First-principles data

We ran r2SCAN+rVV10 on ThOTe (P4/nmm, #129) and found that its density is 9.58 g/cm³ and its energy of cohesion is 6.86 eV per atom. Experimentally, it has a density of 9.72 g/cm³ (PbFCl type, X-ray density, X-ray diffraction).